{"formula": "amorphous HfO2 with 6.7 OH per nm²", "case": "reaction C5H9O2* + H2O → tBuCOOH + OH* at a full inhibitor layer of pivalic acid (bound by tBuCOOH + OH* → C5H9O2* + H2O; 3.3 per nm²), 1.19 nm² cell", "xc": "r2SCAN+rVV10", "remark": "this method missed its lab check on layers' densities and losses; one patch of a glass that a learned potential made", "reaction energy (from the separated reactants to the adsorbed products) [eV]": -0.20, "reaction energy (from the separated reactants to the separated products) [eV]": 0.86, "desorption energy of the gaseous product [eV]": 1.05}
{"formula": "distorted bare cubic TaN(100) surface", "case": "inhibitor layer of acetic acid (bound by AcOH → C2H3O2* + ½ H2), 1.54 nm² supercell", "xc": "r2SCAN+rVV10", "remark": "this method missed its lab check on layers' densities and losses; its electronic state is in doubt; r2SCAN+rVV10's magnetism here may be an artefact", "saturation coverage (until sites run out or further molecules gain over 1.3 eV less than the first) [molecules per nm²]": 5.2}
{"formula": "bare Ru(0001)", "case": "reaction [C4H11O3Si]* + HfCl4 → Cl* + [C4H11O3Si]HfCl3* at a full inhibitor layer of butyltrihydroxysilane (bound by Si(nBu)(OH)3 → SiC4H11O3* + ½ H2; 5.1 per nm²), less one molecule per cell,, 1.57 nm² cell", "xc": "optB88-vdW//r2SCAN+rVV10", "remark": "not checked against measurements; a higher saddle may lie on the way; the reference layer relaxed to a lower form; the top may be a constrained point on the way into the layer", "transition-state energy (relative to the separated reactants) [eV]": 0.14}
{"formula": "amorphous Si3N4 with surface densities of 4.3 NH2 and 4.3 NH per nm²", "case": "reaction N-H* + NiCp2 → N-Ni(C5H5)* + CpH (NiCp2 = bis(cyclopentadienyl)nickel), surface cell area 1.16 nm², p = 10 Pa", "xc": "transition-state theory on r2SCAN+rVV10", "remark": "this method missed its lab check on sticking probabilities; a lower path may exist; a spin crossing wasn't calculated; its edge-sharing tetrahedra may be unusually reactive; one patch of a glass that a learned potential made; the slab has a lower form", "log10 of the net rate per site in s⁻¹, ignoring competing reactions (150 °C)": -10.9, "log10 of the net rate per site in s⁻¹, ignoring competing reactions (250 °C)": -9.2, "log10 of the net rate per site in s⁻¹, ignoring competing reactions (350 °C)": -8.1, "log10 of the net rate per site in s⁻¹, ignoring competing reactions (450 °C)": -7.2}
{"formula": "pristine TiN(100)", "case": "reaction AlH3(NMe3) → AlH3* + NMe3* (AlH3(NMe3) = trihydrido(trimethylamine)aluminium) at a full inhibitor layer of aniline (bound by aniline → C6H6N* + ½ H2; 4.5 per nm²), surface cell area 1.78 nm², p = 10 Pa", "xc": "transition-state theory on optB88-vdW//r2SCAN+rVV10", "remark": "not checked against measurements; a by-product's leaving isn't counted; a higher saddle may lie on the way; from a constrained structure, not a true saddle; its electronic state is in doubt; other bonds change too; the inhibitors move aside, over an unknown barrier; the product can fall back, so it assumes a further step that takes 1 s; with estimated vibrations", "log10 of the net rate per site in s⁻¹, ignoring competing reactions (150 °C)": -26.8, "log10 of the net rate per site in s⁻¹, ignoring competing reactions (250 °C)": -21.7, "log10 of the net rate per site in s⁻¹, ignoring competing reactions (350 °C)": -19.1}
{"formula": "a-SiO2 with a surface OH coverage of 4.1 per nm²", "case": "reaction Ru(tmm)(CO)3 → Ru(tmm)(CO)2* + CO (Ru(tmm)(CO)3 = tricarbonyl(trimethylenemethane)ruthenium) at a full inhibitor layer of (dimethylamino)dimethyl(octyl)silane (bound by SiMe2(nOct)(NMe2) + H* → SiC10H23* + C2H7N; 2.8 per nm²), surface cell area 1.45 nm², p = 10 Pa", "xc": "transition-state theory on optB88-vdW//r2SCAN+rVV10", "remark": "not checked against measurements; from a constrained structure, not a true saddle; one patch of a glass that a learned potential made; the slab has a lower form; with estimated vibrations", "log10 of the rate constant of the reaction from the adsorbed state in s⁻¹ (250 °C)": -30.9}
{"formula": "wurtzite CoO(0001) with 5.7 bridging OH per nm² (a model of cobalt's native oxide), carrying the product of Ru(tmm)(CO)3 → C7H5O3Ru* + H* (by C-H scission, and then H2O leaves to the gas, taking the surface's OH with it)", "case": "H2 adsorbed, 1.40 nm² supercell", "xc": "transition-state theory on HSE06-D3(BJ)//r2SCAN+rVV10", "remark": "not checked against measurements; the precursor's own reaction is doubtful", "Arrhenius activation energy of molecular desorption (250 °C) [eV]": 0.07, "log10 of the rate constant of molecular desorption in s⁻¹ (150 °C)": 12.3, "log10 of the rate constant of molecular desorption in s⁻¹ (250 °C)": 12.4, "log10 of the rate constant of molecular desorption in s⁻¹ (350 °C)": 12.5, "log10 of the rate constant of molecular desorption in s⁻¹ (450 °C)": 12.6}
{"formula": "bare W(110)", "case": "MoO2Cl2 adsorbed on a full inhibitor layer of butanethiol (bound by BuSH → C4H9S* + ½ H2; 6.1 per nm²), 1.48 nm² cell", "xc": "r2SCAN+rVV10", "remark": "it binds more strongly between the inhibitors; the adsorbed precursor is ionized, so this holds only at about one per cell", "shortest distance from the molecule's Mo to an inhibitor's H [Å]": 3.13, "height of the precursor's Mo above the undisturbed layer's top heavy atom [Å]": 3.0, "net Bader charge of the adsorbed molecule [e]": -0.42}
{"formula": "H-passivated Ge(100)-2×1 with each dimer atom bonded to one H", "case": "reaction MoO2Cl2 → MoO2Cl2* (in which the surface's Ge-Ge bond parts), 1.28 nm² supercell", "xc": "optB88-vdW//r2SCAN+rVV10", "remark": "r2SCAN+rVV10 missed its lab check on barriers; its electronic state is in doubt", "activation barrier (from the adsorbed state) [eV]": 1.21, "transition-state energy (relative to the separated reactants) [eV]": 0.68}
{"formula": "pristine Co(0001)", "case": "(1-ethyl-1,4-cyclohexadiene)(ethylbenzene)ruthenium adsorbed, 1.47 nm² supercell", "xc": "RPBE//r2SCAN+rVV10", "remark": "not checked against measurements; the adsorbed molecule has a nearly broken bond", "molecular adsorption energy (negative if bound) [eV]": 1.28}
{"formula": "amorphous MoO3 with 4.1 OH per nm² (a model of molybdenum's native oxide), carrying the product of Ru(dmbd)(CO)3 → Ru(dmbd)(CO)2* + CO", "case": "reaction Ru(dmbd)(CO)2* + H2 → RuH(CO)2(dmbd·H)*, 1.46 nm² supercell", "xc": "rev-vdW-DF2//r2SCAN+rVV10", "remark": "not checked against measurements; one patch of a glass that a learned potential made; the precursor's own reaction is doubtful", "reaction energy (from the separated reactants to the adsorbed products) [eV]": -0.33}
{"formula": "H-passivated Si(100)-2×1 with each dimer atom bonded to one H", "case": "reaction Si-H* + MoO2Cl2 → Si-MoO2Cl* + HCl (with one of its O inserted into a bond of the surface), surface cell area 1.18 nm², p = 10 Pa", "xc": "transition-state theory on HSE06-D3(BJ)//r2SCAN+rVV10", "remark": "not checked against measurements; a lower, reacted state exists; a structure isn't fully relaxed; other bonds change too; with estimated vibrations", "Arrhenius activation energy of desorption of the gaseous product (250 °C) [eV]": 0.47, "log10 of the rate constant of desorption of the gaseous product in s⁻¹ (250 °C)": 9.9}
{"formula": "pristine Cu(111)", "case": "bis(2,4-dimethylpentadienyl)ruthenium adsorbed on a full inhibitor layer of aniline (bound by aniline → C6H6N* + ½ H2; 5.4 per nm²), surface cell area 1.48 nm², p = 10 Pa", "xc": "transition-state theory on optB88-vdW//r2SCAN+rVV10", "remark": "not checked against measurements; with estimated vibrations", "log10 of the equilibrium fractional coverage by the intact molecule, ignoring reactions (250 °C)": -9.4}
{"formula": "amorphous Al2O3 bearing 7.2 fluorine atoms per square nanometer", "case": "reaction F* + MoCl5 → Cl* + MoFCl4, surface cell area 1.11 nm², p = 10 Pa", "xc": "transition-state theory on rev-vdW-DF2//r2SCAN+rVV10", "remark": "this method missed its lab check on sticking probabilities; one patch of a glass that a learned potential made; other bonds change too; the slab has a lower form; with estimated vibrations", "log10 of the reverse rate constant in s⁻¹ (250 °C)": 9.3}
{"formula": "pristine Mo(110)", "case": "reaction C5H9O* + H2 → C5H10O + H* at a full inhibitor layer of pivalic acid (bound by tBuCOOH → C5H9O* + O* + ½ H2; 2.6 per nm²), 1.54 nm² supercell", "xc": "r2SCAN+rVV10", "H-C distance at the transition state (a bond that the reaction forms) [Å]": 1.47, "H-H distance at the transition state (a bond that the reaction breaks) [Å]": 2.25, "C-Mo distance at the transition state (a bond that the reaction breaks, shortest of 3) [Å]": 2.25, "C-Mo distance at the transition state (a bond that the reaction breaks, longest of 3) [Å]": 2.49, "O-Mo distance at the transition state (a bond that the reaction breaks, shortest of 3) [Å]": 2.19, "O-Mo distance at the transition state (a bond that the reaction breaks, longest of 3) [Å]": 2.32}